First-principles data

| crystal | symmetry | system | method | substitution energy E_sub [eV] |
|---|---|---|---|---|
| TiVRhGa | F-43m, #216 | Cu_Rh, site fraction 1/8 | DFT (r2SCAN) | 2.61 |